Relaxed structures from a DFT study of interstitial H near the interface of HfO2 on Si(001)

They can include metastable forms and reference structures, such as a clean host or a free molecule. Learned potentials proposed many of the starting structures, and made any amorphous part.

A periodic cell (H9Hf78O180Si208, net moment 1 μB), relaxed in HSE06:
475
Lattice="10.8885 10.8885 0 -10.8885 10.8885 0 -0.3885 -0.5417 31.6355" pbc="T T T"
O 1.341 9.351 0.204
O 1.335 20.245 0.184
O 1.167 4.134 0.288
O 1.193 15.034 0.297
Si -3.248 8.381 0.39
Si 7.64 8.431 0.4
Si 0.167 10.476 0.408
Si -5.519 10.699 0.439
Si 5.366 10.739 0.446
Si 0.169 21.377 0.404
Si 2.385 3.073 0.547
Si -2.837 13.427 0.567
Si 2.405 13.962 0.552
Si -0.029 5.189 0.658
Si 2.402 8.222 0.722
Si 5.833 15.856 0.734
Si -0.015 16.077 0.656
Si 2.39 19.109 0.705
Si 7.445 14.073 0.768
Si -5.187 16.019 0.814
Si 1.235 1.315 1.689
Si -1.565 9.48 1.699
Si 9.335 9.498 1.703
Si 1.221 12.212 1.683
Si -4.333 12.193 1.848
Si -1.586 4.034 1.942
Si 3.926 4.113 1.942
Si -4.193 6.794 1.899
Si 6.669 6.89 1.916
Si -6.96 9.499 1.885
Si 3.926 9.529 1.892
Si 6.533 12.236 1.872
Si -1.604 14.925 1.903
Si 3.973 14.992 1.934
Si 1.133 6.745 1.977
Si 1.136 17.636 1.976
Si -2.885 10.84 3.143
Si 8.015 10.878 3.128
Si -0.169 13.516 3.149
Si -0.16 2.608 3.157
Si -5.606 8.12 3.236
Si -0.267 8.154 3.207
Si -8.334 10.906 3.18
Si 2.537 10.922 3.185
Si -5.644 13.574 3.237
Si -2.888 16.361 3.245
Si -0.264 19.044 3.204
Si 2.561 5.448 3.301
Si -2.842 5.475 3.306
Si 5.267 8.18 3.27
Si 5.213 13.556 3.301
Si 2.585 16.331 3.278
Si -4.225 9.495 4.549
Si 1.151 9.528 4.519
Si -1.537 12.196 4.535
Si 1.192 14.907 4.536
Si 1.156 20.414 4.518
Si 1.183 4.013 4.55
Si 3.905 6.816 4.63
Si 6.669 9.54 4.556
Si -6.986 12.216 4.597
Si 3.867 12.212 4.638
Si 9.358 12.198 4.551
Si -4.269 14.963 4.558
Si 6.626 14.957 4.582
Si -1.526 17.676 4.623
Si 3.91 17.693 4.627
Si -1.508 6.805 4.663
Si 2.54 2.69 5.942
Si -0.138 5.398 5.94
Si 5.265 5.419 5.948
Si 2.509 8.176 5.925
Si 7.987 8.16 5.938
Si -5.599 10.848 5.914
Si -0.195 10.856 5.924
Si 5.287 10.862 5.936
Si 10.701 10.85 5.926
Si -2.891 13.583 5.893
Si 8.002 13.581 5.912
Si -0.142 16.291 5.917
Si 2.514 19.059 5.919
Si -2.904 8.159 5.963
Si 2.519 13.589 5.963
Si 5.266 16.305 5.959
Si 1.171 1.33 7.279
Si -1.527 4.052 7.273
Si 3.9 4.056 7.305
Si -4.26 6.789 7.298
Si 1.198 6.776 7.306
Si 6.629 6.795 7.283
Si -6.982 9.504 7.267
Si -1.54 9.507 7.314
Si 3.905 9.504 7.274
Si 9.35 9.498 7.306
Si -4.251 12.223 7.276
Si 1.156 12.22 7.289
Si 6.637 12.229 7.295
Si -1.527 14.941 7.255
Si 3.897 14.946 7.315
Si 1.194 17.663 7.295
Si -0.175 2.698 8.64
Si -2.881 5.424 8.62
Si -5.64 8.137 8.64
Si 5.25 8.134 8.638
Si -8.341 10.863 8.616
Si 2.544 10.866 8.618
Si -5.615 13.575 8.649
Si -0.187 13.591 8.641
Si -2.88 16.315 8.605
Si 2.554 5.42 8.681
Si -0.182 8.131 8.66
Si -2.905 10.868 8.668
Si 7.987 10.86 8.667
Si 5.271 13.58 8.662
Si 2.548 16.312 8.68
Si -0.181 19.017 8.657
Si -1.528 1.349 10.002
Si 1.176 4.044 10.023
Si -4.237 4.083 9.976
Si -6.963 6.779 10.03
Si -1.539 6.757 10.016
Si 3.93 6.776 10.03
Si -9.681 9.5 9.979
Si -4.294 9.495 10.009
Si 1.207 9.502 9.982
Si 6.596 9.491 10.009
Si -7.005 12.211 9.996
Si -1.534 12.242 10.007
Si 3.881 12.211 10
Si 1.171 14.934 10.022
Si -4.235 14.971 9.964
Si -1.54 17.643 10.01
Si -0.138 -0.011 11.328
Si -2.875 2.747 11.336
Si -2.95 8.091 11.347
Si 7.94 8.088 11.346
Si -0.14 10.88 11.328
Si -2.879 13.64 11.337
Si 2.537 2.674 11.381
Si -5.593 5.398 11.372
Si -0.172 5.409 11.395
Si 5.3 5.394 11.368
Si -8.334 8.152 11.359
Si 2.556 8.15 11.357
Si -5.668 10.854 11.37
Si 5.221 10.851 11.37
Si 2.534 13.564 11.382
Si -0.174 16.298 11.394
Si -1.541 9.491 12.574
Si 9.348 9.489 12.572
Si -4.313 12.315 12.612
Si 6.577 12.312 12.611
Si 3.931 4.027 12.706
Si 1.237 6.766 12.711
Si 3.928 14.916 12.707
Si 1.235 17.655 12.711
Si 1.188 1.321 12.777
Si -1.529 4.058 12.78
Si -4.269 6.731 12.791
Si 6.621 6.728 12.79
Si -7.013 9.486 12.776
Si 3.877 9.485 12.776
Si 1.186 12.211 12.778
Si -1.531 14.948 12.781
Si -2.909 10.93 13.794
Si 7.98 10.927 13.794
Si -0.204 8.145 13.941
Si -0.205 19.033 13.941
Si 2.639 5.405 14.078
Si -5.675 8.084 14.126
Si 5.215 8.082 14.125
Si -5.625 13.582 14.116
Si 5.264 13.581 14.113
Si 2.637 16.294 14.079
Si -0.133 2.723 14.153
Si -2.897 5.371 14.189
Si -8.353 10.857 14.179
Si 2.535 10.857 14.177
Si -0.135 13.612 14.154
Si -2.897 16.26 14.191
Si -4.219 9.594 15.137
Si 6.67 9.592 15.137
Si -1.652 1.316 15.281
Si -1.653 12.206 15.283
Si -1.427 6.768 15.392
Si -9.777 9.417 15.409
Si 1.111 9.417 15.409
Si -1.427 17.657 15.393
Si 1.3 4.09 15.498
Si -6.932 12.192 15.541
Si 3.957 12.191 15.54
Si 1.299 14.979 15.498
Si -4.302 4.024 15.579
Si -6.972 6.716 15.611
Si 3.918 6.715 15.611
Si -4.302 14.914 15.581
Si -2.783 8.348 16.419
Si 8.105 8.347 16.421
Si -0.571 10.596 16.547
Si 10.318 10.596 16.547
Si 1.98 7.612 16.628
Si 1.979 18.501 16.629
Si 0.326 5.863 16.7
Si -5.344 10.876 16.734
Si 5.544 10.875 16.733
Si 0.326 16.751 16.699
Si -3.216 13.181 16.755
Si 7.672 13.18 16.753
Si 2.905 2.962 16.87
Si 2.905 13.849 16.869
Si 5.135 5.2 17.089
Si 5.135 16.088 17.087
O -1.719 9.488 17.187
O 9.169 9.488 17.188
O -3.911 7.66 17.321
O 6.978 7.66 17.324
O -4.261 12.002 17.295
O 6.627 12 17.293
O 4.023 4.015 17.541
O 4.024 14.902 17.539
H -2.52 2.832 17.945
H -2.52 13.721 17.947
O -0.299 0.412 18.01
H 2.186 8.043 18.029
O -5.892 9.906 17.954
O 4.996 9.905 17.954
O -0.3 11.3 18.01
H 2.184 18.931 18.029
O -0.033 5.414 18.207
O -0.034 16.302 18.206
O 2.338 2.312 18.256
O 2.34 13.199 18.255
O -5.165 5.753 18.51
O 5.723 5.754 18.514
Hf -4.913 7.998 19.027
Hf 5.976 7.997 19.031
Hf -1.662 10.227 19.301
Hf 9.227 10.227 19.3
Hf 0.998 1.396 19.449
O -3.167 8.972 19.407
O 7.721 8.973 19.41
Hf 0.998 12.283 19.448
O -9.211 10.3 19.536
O 1.677 10.299 19.535
O -6.978 7.898 19.571
O 3.91 7.896 19.574
Hf -7.206 10.005 19.705
Hf 3.682 10.003 19.705
O -0.313 2.835 19.779
O -0.313 13.723 19.779
O -2.306 6.14 19.857
O -2.805 11.777 19.887
O 8.084 11.776 19.887
O -6.556 11.955 19.945
O 4.332 11.953 19.945
O -2.307 17.03 19.858
Hf -0.77 4.853 19.96
O 5.973 13.899 20.049
Hf -0.772 15.741 19.958
O -4.915 13.9 20.051
Hf -6.944 14.061 20.225
Hf 3.945 14.06 20.221
O -0.779 8.749 20.307
O -0.779 19.638 20.306
O 2.49 4.568 20.492
Hf -4.055 4.95 20.452
O 2.488 15.454 20.488
Hf -4.055 15.84 20.456
O -2.379 3.771 20.649
O -5.395 9.731 20.616
O 5.492 9.729 20.618
O -4.369 7.116 20.728
O 6.52 7.116 20.733
O -2.379 14.659 20.651
O -0.398 0.378 20.767
O -0.398 11.266 20.767
Hf -4.641 11.784 20.782
Hf 6.248 11.781 20.782
O 4.82 5.059 21.061
Hf 3.342 6.62 21.14
O -8.795 12.873 21.054
O 2.092 12.87 21.053
O 4.819 15.949 21.056
Hf 3.342 17.511 21.135
Hf -2.508 7.844 21.167
Hf -2.508 18.734 21.168
Hf -1.675 2.006 21.375
Hf -1.674 12.894 21.375
O 0.345 5.278 21.541
Hf -10.031 9.582 21.471
Hf 0.857 9.581 21.471
O 0.345 16.167 21.537
O 1.522 7.648 21.578
O -7.942 10.076 21.627
O 2.946 10.075 21.627
O 1.521 18.537 21.575
O -3.265 9.892 21.889
O 7.618 9.892 21.894
O -3.568 12.818 22.195
O 7.319 12.817 22.194
O -6.845 13.776 22.249
O 4.041 13.777 22.245
Hf 1.663 3.816 22.286
O -6.463 7.675 22.322
O 4.425 7.674 22.326
Hf 1.663 14.704 22.281
O -1.743 6.361 22.423
O -1.746 17.248 22.423
O -3.984 4.941 22.498
O -3.984 15.828 22.503
O -0.22 2.823 22.553
O -5.646 11.36 22.646
O 5.242 11.36 22.646
O -0.218 13.711 22.552
Hf -7.694 11.756 22.741
Hf 3.194 11.756 22.739
Hf -5.185 9.117 22.756
Hf 5.702 9.114 22.76
O 3.042 5.446 22.937
O -0.69 8.744 22.855
O 3.041 16.336 22.93
O -0.697 19.632 22.85
Hf 0.166 6.772 23
Hf 0.163 17.66 22.997
O -3.468 7.964 23.238
O 7.42 7.964 23.244
Hf -5.871 15.426 23.231
Hf 5.017 15.428 23.224
O -9.802 10.652 23.256
O 1.09 10.652 23.256
O 9.242 11.649 23.394
O -1.644 11.651 23.393
O 2.039 2.262 23.672
Hf -2.264 9.758 23.712
Hf 8.623 9.757 23.714
O 2.041 13.15 23.67
Hf -3.042 6.011 24.021
Hf -3.043 16.901 24.024
Hf 0.214 1.484 24.085
O 0.875 5.052 24.064
Hf -4.112 12.379 24.103
Hf 0.216 12.373 24.084
Hf 6.772 12.378 24.102
O 0.873 15.941 24.058
O 1.638 18.627 24.344
O 1.644 7.734 24.35
O -4.205 10.359 24.423
O 6.676 10.357 24.429
O -4.922 14.132 24.421
O 5.961 14.131 24.411
O -5.141 5.994 24.517
O 5.748 5.991 24.523
O -7.575 10.637 24.49
O 3.318 10.629 24.487
O -0.944 6.654 24.842
O -5.904 8.59 24.758
O 4.985 8.578 24.766
O -0.947 17.544 24.841
Hf 2.62 16.894 24.946
Hf 2.622 6.001 24.957
O 3.676 4.256 25.091
O 3.673 15.149 25.082
O -2.33 4.422 25.224
O -2.329 15.31 25.224
Hf -9.221 9.587 25.261
Hf 1.67 9.586 25.26
O 0.256 2.863 25.54
O 0.261 13.752 25.539
O -5.75 12.217 25.606
O 5.134 12.217 25.604
O -2.023 9.615 25.703
O 8.864 9.612 25.705
Hf -0.36 4.809 25.774
O -3.223 7.048 25.84
O -10.147 11.299 25.788
O 0.744 11.298 25.788
O -2.893 12.405 25.766
O 7.991 12.404 25.764
Hf -0.359 15.696 25.77
Hf -6.097 10.269 25.898
Hf 4.797 10.264 25.895
O -3.222 17.93 25.85
Hf 5.693 7.245 26.116
Hf -5.196 7.256 26.103
Hf -6.483 13.892 26.395
Hf 4.401 13.896 26.386
O -7.216 6.835 26.486
O 3.678 6.817 26.508
O 1.426 16.559 26.546
O 1.428 5.665 26.558
Hf -1.464 7.775 26.568
Hf -1.461 18.664 26.57
O 0.353 8.725 26.723
O 0.356 19.615 26.725
O -7.825 9.494 26.781
O 3.066 9.49 26.78
Hf -3.067 3.287 26.862
O -4.929 4.175 26.907
Hf -3.065 14.176 26.861
O -4.928 15.07 26.92
O -4.654 9.19 27.053
O 6.233 9.177 27.058
O 2.532 2.704 27.34
Hf -2.857 10.752 27.315
Hf 8.036 10.753 27.316
O 2.536 13.585 27.339
Hf 0.504 1.831 27.357
O -1.089 3.392 27.361
Hf 0.505 12.718 27.356
O -1.086 14.279 27.359
O -0.978 5.996 27.514
O -0.972 16.884 27.512
O -1.044 0.499 27.86
O -6.373 11.198 27.949
O 4.522 11.192 27.945
O -1.046 11.388 27.862
O -3.766 12.583 28.029
O 7.132 12.583 28.032
O -4.757 6.726 28.119
Hf 2.364 6.658 28.139
O 6.13 6.714 28.141
Hf 2.361 17.552 28.119
O -1.969 8.907 28.208
O 8.926 8.906 28.213
O -9.434 11.109 28.548
O 1.455 11.107 28.545
O -3.045 4.32 28.743
Hf -0.051 9.723 28.679
O -3.035 15.206 28.744
O 3.701 16.167 28.675
Hf -0.05 20.615 28.69
O 3.706 5.292 28.751
Hf -7.751 9.929 28.8
Hf 3.137 9.93 28.796
O -6.144 13.83 28.764
O 4.754 13.828 28.775
Hf -5.017 4.878 28.892
Hf -5.005 15.749 28.91
Hf -0.775 4.629 29.025
O -9.232 8.46 28.988
O 1.661 8.456 28.986
Hf -0.765 15.518 29.022
O 0.554 2.977 29.085
O 0.56 13.867 29.083
Hf 2.527 3.612 29.163
O 1.224 5.358 29.187
O -6.503 8.439 29.242
Hf -4.522 8.475 29.182
Hf 6.366 8.477 29.182
O -3.938 10.436 29.186
O 6.956 10.435 29.181
Hf 2.534 14.503 29.158
O 1.234 16.25 29.181
O 4.389 8.449 29.26
Hf -5.23 12.046 29.281
Hf 5.661 12.045 29.275
O -3.396 7.364 30.5
O 7.478 7.38 30.52
O -0.638 10.209 30.515
O 10.235 10.245 30.521
O -6.432 10.859 30.661
O 4.456 10.883 30.663
O -5.508 4.845 30.81
O -8.117 13.325 30.76
O 2.779 13.329 30.758
O -1.107 5.117 30.918
H 7.27 13.186 30.927
H -3.927 13.381 30.939
O -5.415 15.614 30.858
O -1.088 16.006 30.913
H 2.662 7.011 31.197
H 2.65 17.893 31.184
O -4.802 9.006 31.589
O 6.099 9.061 31.602
H -2.24 11.925 31.624

A periodic cell (H9Hf78O180Si208, charge -1), relaxed in HSE06:
475
Lattice="10.8885 10.8885 0 -10.8885 10.8885 0 -0.3885 -0.5417 31.6355" pbc="T T T"
O 1.341 9.354 0.19
O 1.351 20.257 0.211
O 1.197 4.126 0.3
O 1.185 15.019 0.331
Si -3.283 8.368 0.354
Si 7.659 8.397 0.405
Si 0.17 10.483 0.406
Si -5.586 10.671 0.429
Si 0.17 21.373 0.428
Si 2.426 3.062 0.515
Si 5.39 10.727 0.452
Si 2.41 13.961 0.56
Si -0.003 5.179 0.654
Si 2.407 8.226 0.701
Si -3.341 14.029 0.671
Si -4.967 15.808 0.678
Si 5.843 15.843 0.742
Si -0.03 16.055 0.705
Si 2.393 19.112 0.739
Si 7.459 14.063 0.775
Si 1.255 1.317 1.684
Si -1.574 9.468 1.665
Si 9.344 9.479 1.72
Si 1.244 12.2 1.693
Si -4.317 12.211 1.762
Si -1.566 4.028 1.94
Si 4.029 4.081 1.873
Si -4.185 6.785 1.899
Si 6.718 6.772 1.874
Si -6.961 9.487 1.936
Si 3.949 9.503 1.885
Si 6.552 12.224 1.881
Si 3.983 14.983 1.944
Si 1.162 6.736 1.966
Si -1.581 14.905 1.995
Si 1.141 17.626 1.99
Si -2.876 10.864 3.091
Si 8.032 10.866 3.136
Si -0.14 2.601 3.153
Si 2.632 5.418 3.238
Si -0.257 8.145 3.18
Si 5.307 8.107 3.215
Si -8.336 10.908 3.201
Si 2.563 10.9 3.182
Si -5.628 13.522 3.233
Si -0.131 13.5 3.177
Si -0.25 19.039 3.226
Si -2.827 5.469 3.301
Si -5.589 8.109 3.253
Si 5.227 13.545 3.304
Si 2.6 16.327 3.288
Si -2.818 16.374 3.317
Si 1.225 4.014 4.515
Si -4.201 9.51 4.525
Si 1.16 9.514 4.506
Si 6.677 9.502 4.528
Si -1.522 12.178 4.528
Si 1.164 20.411 4.535
Si 3.93 6.792 4.606
Si -6.982 12.211 4.612
Si 3.882 12.199 4.639
Si 9.376 12.191 4.551
Si -4.248 14.941 4.551
Si 1.219 14.896 4.552
Si 6.641 14.951 4.581
Si 3.926 17.683 4.64
Si -1.491 6.803 4.652
Si -1.5 17.7 4.68
Si 2.549 2.693 5.944
Si -0.108 5.392 5.914
Si 5.282 5.399 5.939
Si -2.888 8.164 5.946
Si 2.527 8.155 5.901
Si -5.583 10.84 5.911
Si -0.183 10.84 5.918
Si 5.302 10.834 5.917
Si 10.71 10.848 5.939
Si -2.875 13.567 5.89
Si 8.018 13.574 5.909
Si -0.118 16.282 5.933
Si 2.529 19.054 5.927
Si 7.994 8.173 5.963
Si 2.543 13.579 5.973
Si 5.282 16.295 5.965
Si 1.182 1.331 7.282
Si -1.502 4.049 7.257
Si 3.913 4.052 7.307
Si -4.242 6.791 7.289
Si 1.216 6.767 7.295
Si 6.637 6.783 7.281
Si -6.965 9.499 7.268
Si -1.525 9.497 7.313
Si 3.915 9.487 7.26
Si 9.357 9.506 7.326
Si -4.236 12.214 7.276
Si 1.167 12.209 7.283
Si 6.651 12.211 7.282
Si -1.514 14.928 7.256
Si 3.917 14.935 7.324
Si 1.212 17.656 7.307
Si -0.165 2.697 8.641
Si -2.861 5.421 8.606
Si -5.625 8.131 8.64
Si 5.257 8.123 8.635
Si -8.327 10.86 8.614
Si 2.556 10.853 8.609
Si -5.604 13.567 8.647
Si -0.175 13.58 8.64
Si -2.869 16.305 8.603
Si 2.565 5.414 8.68
Si -0.167 8.119 8.654
Si -2.893 10.858 8.668
Si 7.994 10.863 8.679
Si 5.289 13.564 8.659
Si 2.565 16.303 8.687
Si -0.17 19.012 8.66
Si -1.519 1.351 10.008
Si 1.186 4.041 10.025
Si -4.22 4.077 9.966
Si -1.526 6.75 10.013
Si -6.948 6.774 10.032
Si 3.937 6.771 10.031
Si -9.67 9.498 9.977
Si -4.282 9.488 10.011
Si 1.217 9.494 9.977
Si 6.601 9.484 10.008
Si -6.994 12.206 9.996
Si -1.524 12.234 10.006
Si 3.891 12.199 9.994
Si 1.181 14.925 10.022
Si -4.226 14.964 9.963
Si -1.532 17.636 10.009
Si -0.129 -0.016 11.328
Si -2.866 2.747 11.34
Si -2.938 8.083 11.346
Si 7.947 8.081 11.344
Si -0.131 10.871 11.326
Si -2.872 13.633 11.335
Si 2.546 2.668 11.381
Si -5.579 5.39 11.367
Si -0.163 5.404 11.398
Si 5.308 5.388 11.367
Si -8.325 8.147 11.357
Si 2.563 8.145 11.357
Si -5.659 10.847 11.371
Si 5.226 10.843 11.37
Si 2.544 13.553 11.378
Si -0.167 16.29 11.392
Si -1.534 9.486 12.574
Si 9.354 9.484 12.57
Si -4.306 12.31 12.613
Si 6.582 12.309 12.609
Si 3.938 4.022 12.706
Si 1.243 6.764 12.713
Si 3.936 14.91 12.702
Si 1.24 17.651 12.707
Si 1.195 1.316 12.778
Si -1.522 4.056 12.784
Si -4.26 6.725 12.79
Si 6.626 6.723 12.789
Si -7.006 9.481 12.777
Si 3.88 9.479 12.778
Si 1.193 12.204 12.776
Si -1.526 14.942 12.779
Si -2.904 10.924 13.795
Si 7.984 10.922 13.791
Si -0.199 8.144 13.945
Si -0.201 19.027 13.942
Si 2.644 5.401 14.076
Si -5.669 8.078 14.125
Si 5.218 8.076 14.124
Si -5.619 13.576 14.117
Si 5.268 13.577 14.112
Si 2.64 16.289 14.072
Si -0.128 2.716 14.153
Si -2.892 5.368 14.192
Si -8.348 10.85 14.181
Si 2.537 10.851 14.18
Si -0.131 13.606 14.15
Si -2.893 16.254 14.191
Si -4.216 9.59 15.139
Si 6.671 9.589 15.134
Si -1.65 1.31 15.28
Si -1.648 12.201 15.283
Si -1.425 6.769 15.394
Si -9.776 9.41 15.412
Si 1.111 9.417 15.418
Si -1.427 17.653 15.395
Si 1.304 4.088 15.494
Si -6.928 12.187 15.542
Si 3.956 12.191 15.538
Si 1.297 14.978 15.493
Si -4.302 4.022 15.58
Si -6.972 6.71 15.604
Si 3.921 6.71 15.611
Si -4.3 14.911 15.584
Si -2.783 8.346 16.425
Si 8.099 8.341 16.421
Si 10.315 10.587 16.548
Si 1.983 7.608 16.627
Si -0.574 10.594 16.559
Si 1.98 18.492 16.631
Si 0.328 5.86 16.695
Si -5.341 10.873 16.738
Si 5.542 10.873 16.729
Si 0.322 16.745 16.706
Si -3.211 13.178 16.754
Si 7.674 13.176 16.75
Si 2.904 2.957 16.866
Si 2.896 13.847 16.864
Si 5.134 5.197 17.093
Si 5.127 16.085 17.084
O -1.723 9.487 17.192
O 9.165 9.479 17.186
O -3.917 7.651 17.313
O 6.97 7.656 17.321
O -4.254 11.997 17.293
O 6.627 11.998 17.287
O 4.024 4.008 17.538
O 4.015 14.901 17.531
H -2.518 2.826 17.942
O 4.991 9.906 17.946
H -2.515 13.717 17.947
O -0.305 0.401 18.009
H 2.188 8.032 18.029
O -5.89 9.905 17.958
O -0.317 11.306 18.02
H 2.197 18.919 18.03
O 2.325 2.306 18.242
O -0.035 5.413 18.2
O 2.315 13.202 18.243
O -0.044 16.297 18.212
O -5.181 5.758 18.506
O 5.715 5.753 18.517
Hf -4.92 8 19.021
Hf 5.972 7.992 19.035
Hf -1.683 10.244 19.315
Hf 9.219 10.222 19.302
Hf 0.989 1.398 19.446
O -3.181 8.979 19.391
O 7.718 8.961 19.407
O -9.211 10.303 19.541
O 1.671 10.309 19.53
Hf 0.988 12.293 19.456
O -6.979 7.913 19.584
O 3.906 7.902 19.566
Hf -7.203 10.019 19.723
Hf 3.674 10.01 19.7
O -0.328 2.837 19.761
O -2.318 6.143 19.842
O -0.326 13.727 19.787
O -2.82 11.799 19.906
O 8.068 11.772 19.874
O -6.557 11.969 19.939
O 4.319 11.964 19.929
O -2.317 17.023 19.868
Hf -0.784 4.858 19.951
O 5.96 13.91 20.039
Hf -0.778 15.74 19.973
O -4.917 13.904 20.08
Hf -6.954 14.068 20.232
Hf 3.934 14.074 20.233
O -0.788 8.761 20.301
O -0.786 19.636 20.315
O 2.482 4.576 20.477
Hf -4.063 4.961 20.451
O 2.478 15.466 20.497
Hf -4.057 15.837 20.488
O -2.391 3.774 20.635
O 5.488 9.737 20.606
O -5.393 9.754 20.637
O -4.377 7.122 20.721
O 6.513 7.115 20.742
O -2.381 14.662 20.689
O -0.412 0.38 20.758
O -0.405 11.274 20.775
Hf -4.651 11.807 20.809
Hf 6.231 11.794 20.768
O 2.075 1.989 21.047
O 4.811 5.065 21.067
Hf 3.331 6.627 21.13
O 2.088 12.884 21.056
O 4.811 15.961 21.062
Hf -2.519 7.86 21.165
Hf 3.344 17.532 21.16
Hf -2.516 18.736 21.181
Hf -1.689 2.009 21.358
Hf -1.679 12.893 21.41
O 0.338 5.286 21.524
Hf -10.037 9.589 21.473
Hf 0.851 9.591 21.474
O 1.518 7.656 21.559
O -7.947 10.081 21.637
O 2.941 10.085 21.621
O 0.335 16.18 21.55
O 1.517 18.546 21.591
O -3.226 9.883 21.866
O 7.617 9.88 21.886
O -3.573 12.809 22.242
O 7.305 12.828 22.174
O -6.885 13.79 22.246
O 4.043 13.785 22.25
Hf 1.649 3.823 22.276
O -6.46 7.694 22.342
O 4.415 7.683 22.317
Hf 1.658 14.723 22.295
O -1.747 6.372 22.408
O -1.759 17.251 22.439
O -0.24 2.835 22.532
O -3.985 4.953 22.492
O -4.002 15.805 22.534
O 5.234 11.366 22.63
O -0.216 13.725 22.563
O -5.677 11.366 22.668
Hf 3.186 11.765 22.74
O -0.674 8.751 22.847
Hf -5.175 9.142 22.773
Hf 5.694 9.12 22.753
Hf -7.726 11.755 22.768
O 3.019 5.463 22.923
O 3.034 16.348 22.943
O -0.699 19.642 22.865
Hf 0.16 6.782 22.987
Hf 0.154 17.669 23.016
O -3.465 7.972 23.231
O -9.812 10.684 23.231
Hf -5.909 15.436 23.24
Hf 5.016 15.444 23.232
O 7.409 7.966 23.251
O 1.093 10.673 23.256
O -1.617 11.659 23.4
O 9.215 11.658 23.38
O 2.013 2.283 23.672
Hf -2.247 9.772 23.716
Hf 8.609 9.761 23.718
O 2.045 13.169 23.679
O 0.857 5.064 24.05
Hf -3.042 6.03 24.013
Hf -3.052 16.893 24.044
Hf 0.184 1.5 24.071
Hf 0.224 12.393 24.105
Hf 6.769 12.393 24.087
O 0.864 15.952 24.076
Hf -4.125 12.364 24.158
O 1.633 7.758 24.33
O -4.154 10.356 24.361
O 6.664 10.373 24.417
O -5.068 14.074 24.426
O 5.979 14.152 24.404
O 1.623 18.634 24.36
O -5.138 6.019 24.505
O 5.735 5.995 24.526
O 3.315 10.645 24.482
O -7.627 10.684 24.546
O -0.951 6.675 24.833
O -5.907 8.642 24.777
O 4.973 8.598 24.752
Hf 2.6 6.022 24.947
O -0.961 17.552 24.858
Hf 2.612 16.905 24.976
O 3.646 4.297 25.091
O 3.68 15.161 25.09
O -2.343 4.44 25.214
O -2.331 15.311 25.25
Hf -9.28 9.588 25.294
Hf 1.668 9.6 25.26
O 0.221 2.878 25.519
O 5.126 12.24 25.589
O 0.257 13.77 25.562
O -2.03 9.633 25.716
O 8.835 9.619 25.704
O -5.701 12.162 25.714
O 7.984 12.419 25.749
Hf -0.377 4.822 25.762
O -3.218 7.07 25.834
O -10.218 11.306 25.771
O 0.754 11.316 25.801
O -2.898 12.416 25.795
Hf -0.353 15.722 25.804
O -3.246 17.938 25.848
Hf 4.794 10.288 25.887
Hf -6.212 10.258 25.997
Hf -5.189 7.278 26.094
Hf 5.669 7.267 26.107
Hf -6.465 13.9 26.363
Hf 4.399 13.909 26.401
O 1.402 5.684 26.538
O -7.191 6.843 26.481
O 3.649 6.856 26.488
Hf -1.463 7.796 26.574
O 1.437 16.6 26.58
Hf -1.496 18.667 26.585
O 0.367 8.731 26.722
O 0.292 19.645 26.732
Hf -3.078 3.298 26.848
O -7.931 9.464 26.811
O 3.07 9.51 26.776
O -4.931 4.194 26.909
Hf -3.042 14.182 26.927
O -4.896 15.074 26.868
O 6.224 9.206 27.043
O -4.699 9.186 27.077
Hf 0.474 1.837 27.339
O 2.487 2.693 27.286
O -1.103 3.406 27.346
Hf 8.003 10.773 27.3
O 2.541 13.613 27.349
Hf -2.865 10.753 27.361
Hf 0.515 12.741 27.38
O -1.058 14.32 27.401
O -0.989 6.008 27.51
O -0.981 16.909 27.537
O -1.091 0.512 27.866
O 4.512 11.224 27.942
O -1.043 11.415 27.874
O -6.487 11.138 28.012
O 7.102 12.601 28.01
O -4.747 6.732 28.109
Hf 2.327 6.662 28.115
O 6.114 6.741 28.121
O -3.74 12.584 28.087
O -1.935 8.943 28.211
O 8.856 8.906 28.221
Hf 2.454 17.639 28.171
O -9.495 11.111 28.547
O 1.467 11.13 28.552
O -6.183 13.834 28.627
O -3.038 4.32 28.743
O 3.676 5.291 28.668
Hf -0.04 9.75 28.687
O 3.736 16.186 28.691
Hf -0.11 20.621 28.706
Hf 3.15 9.933 28.79
O 4.756 13.849 28.779
O -3.064 15.23 28.755
Hf -5.003 4.889 28.898
Hf -7.836 9.949 28.918
Hf -5.037 15.767 28.861
Hf -0.785 4.631 29.018
O 1.67 8.471 28.985
O 1.551 19.362 29.03
O 0.534 2.982 29.066
Hf 2.521 3.6 29.105
O -6.695 8.264 29.096
O 0.587 13.899 29.107
Hf -0.705 15.563 29.06
O 1.209 5.36 29.171
Hf -4.683 8.468 29.19
Hf 6.411 8.489 29.178
O -4.009 10.402 29.202
O 6.947 10.462 29.181
Hf 2.555 14.539 29.169
O 1.274 16.298 29.203
O 4.431 8.498 29.274
Hf -5.254 12.071 29.304
Hf 5.651 12.06 29.282
O -3.472 7.361 30.454
O 7.524 7.399 30.513
O -0.633 10.253 30.521
O 10.209 10.237 30.551
O -6.621 10.632 30.622
O 4.48 10.903 30.686
O -8.147 13.297 30.695
O -5.493 4.836 30.819
O 2.792 13.359 30.768
O -5.496 15.746 30.778
O -1.096 5.104 30.92
H 7.28 13.179 30.933
H -5.319 12.871 31.037
H -3.062 13.235 30.994
O -1.082 15.997 30.95
H 2.666 7.018 31.175
H 2.665 17.907 31.216
O -4.891 8.949 31.568
O 6.121 9.042 31.621
